Computed values

Pd2ZnSi in #4 by r²SCAN -> density 9.05 g/cc, E_coh per atom 4.13 eV/atom, DOS at the Fermi level 0.235 per eV per atom
HfZr4Ge3 in #140 by GGA-PBEsol -> ΔHf -0.82 eV/atom
CsBaSrLaMg4Be4Al8N16 in I-4 by r²SCAN -> net spin moment 0.00 Bohr magnetons per atom
Pd5Pb3 in #15 by r²SCAN -> ΔHf -0.29 eV/atom
ordered RbCd0.5Zn0.5HTe in #26 by r²SCAN+rVV10 -> calculated E_gap 2.25 eV
Cs4MgS3 in #2 by r²SCAN -> ΔHf -1.39 eV/atom
WMo2GaSi5 in P1, (001) surface, slab: large by r²SCAN -> hydrogen adsorption energy calculated with the r²SCAN functional -0.24 eV
Mo3HSF23 in #107 by optB86b-vdW -> density 2.54 g/cc, E_hull (compound itself excluded from the hull) 69 meV per atom
Cs3TeF in #221 by r²SCAN+rVV10 -> calculated E_gap 2.75 eV
La2Pt2O7 in #227, ion: Cu, by: interstitial, directions: 1 by a search for hops corrected in HSE06 (with a learned potential, which alone relaxed some or all structures) -> HSE06-calculated migration energy Em of Cu_i along the easiest route 1.62 eV
AsP3S6 in #2 by HSE06+D3 -> calculated E_gap 2.72 eV
Ca2SbI in #166, Na-for-Ca substitution (NaCa) by a hydrogen-like model (on r²SCAN+rVV10's band mass) (remark: a hydrogen-like estimate) -> dopant acceptor level above the VBM 0.08 eV, ionization energy of the deepest defect level, measured from the nearer band edge 0.08 eV
Au2TlP2 in Cmcm by r²SCAN -> V/N 21.4 A^3/atom
In3TiSe3S2 in #6 by r²SCAN+rVV10 -> ΔHf -0.81 eV/atom
Ba2Ti3TaAs4O2 in Cmmm by GGA-PBEsol -> V/N 19.6 A^3/atom
Na2LiSbTe3 in #198 by r²SCAN+rVV10 -> ΔHf -0.74 eV/atom